| Compound | Space group | Case | Method | Filled surface-state level above Ev [eV] | Directionally averaged tensile surface stress [N/m] |
|---|---|---|---|---|---|
| NiCaP2O7 | P-1 | (001) surface, top layer 2 O, then O | r²SCAN+U | 0.36 | 1.7 |